DFT results

Task: estimate the ωB97X-D3(BJ) result for the gas-phase protolysis Ti(OH)3F + H2O → Ti(OH)4 + HF.
Answer: Ti-F distance (reacting bond in the first reactant) 1.78 Å, Ti-F Mayer bond order (reacting bond in the first reactant) 0.90, Hirshfeld charge on the Ti in the first reactant 0.73 e, H-O distance (reacting bond in the second reactant) 0.96 Å and H-O Mayer bond order (reacting bond in the second reactant) 1.00